First-principles data

ordered Mg0.25Cd0.25Zn0.5S (space group Pm), +1.5% biaxial strain in the (001) plane / DFT (PBE) / longest Cd–neighbour distance in the first coordination sphere: 2.564 Å / out-of-plane strain normal to (001): -1.171 %
Cd4Mg3SeTe6 (space group Cm), +1% biaxial strain in the (001) plane / DFT (PBEsol) / longest Cd–neighbour distance in the first coordination sphere: 2.813 Å / out-of-plane strain normal to (001): -1.214 %
ordered Cd0.5Zn0.5MnTe2 (space group Cm), -2% biaxial strain in the (001) plane / DFT (PBEsol) / longest Cd–neighbour distance in the first coordination sphere: 2.810 Å / out-of-plane strain normal to (001): 2.338 %
Cd6S3Se2Te (space group Cm), +1% uniaxial strain along [100] / DFT-LDA / longest Cd–neighbour distance in the first coordination sphere: 2.756 Å / mean transverse strain ε_trans: -0.370 %
Cd5Al3 (space group Amm2), -0.5% biaxial strain in the (001) plane / DFT (PBEsol) / longest Cd–neighbour distance in the first coordination sphere: 3.169 Å / out-of-plane strain normal to (001): 0.496 %
ordered Cd0.1Zn0.9 (space group Amm2), at 5 GPa / r2SCAN meta-GGA / longest Cd–neighbour distance in the first coordination sphere: 2.822 Å / volumetric change: -4.849 %
ordered Cd0.5Zn0.5Cl2 (space group C2/m), -1.2% biaxial strain in the (100) plane / PBE+D3(BJ) / longest Cd–neighbour distance in the first coordination sphere: 2.625 Å / out-of-plane strain normal to (100): 0.978 %
ordered Cd0.5Zn0.5S0.5Se0.5 (space group Pmm2), +0.75% biaxial strain in the (100) plane / DFT (PBEsol) / longest Cd–neighbour distance in the first coordination sphere: 2.617 Å / out-of-plane strain normal to (100): -0.662 %
CdO3Sn (space group C2/m), -2% biaxial strain in the (010) plane / DFT (PBE) / longest Cd–neighbour distance in the first coordination sphere: 2.221 Å / out-of-plane strain normal to (010): 1.349 %
Cd3Ga2O8Sn (space group Cm), -1% biaxial strain in the (100) plane / DFT (PBE) / longest Cd–neighbour distance in the first coordination sphere: 2.821 Å / out-of-plane strain normal to (100): 0.925 %
Cd2F6Hg (space group Immm), +1% biaxial strain in the (100) plane / DFT-LDA / longest Cd–neighbour distance in the first coordination sphere: 2.322 Å / out-of-plane strain normal to (100): -1.259 %
Cd2HgMg2Te6Zn (space group C2), -1% biaxial strain in the (100) plane / r2SCAN meta-GGA / longest Cd–neighbour distance in the first coordination sphere: 2.832 Å / out-of-plane strain normal to (100): 1.285 %
ordered CdS0.25Se0.25Te0.5 (space group Pm), at 2 GPa / DFT (PBE) / longest Cd–neighbour distance in the first coordination sphere: 2.825 Å / volumetric change: -4.364 %
CdMnSe2 (space group Cm), +0.75% uniaxial strain along [001] / DFT (PBEsol) / longest Cd–neighbour distance in the first coordination sphere: 2.641 Å / mean transverse strain ε_trans: -0.278 %
AgCdCu (space group Imma), -2% biaxial strain in the (010) plane / DFT (PBEsol) / longest Cd–neighbour distance in the first coordination sphere: 3.284 Å / out-of-plane strain normal to (010): 2.520 %
ordered CdSnS1.5Se0.5 (space group Cm), at 2 GPa / DFT (PBEsol) / longest Cd–neighbour distance in the first coordination sphere: 2.778 Å / volumetric change: -2.890 %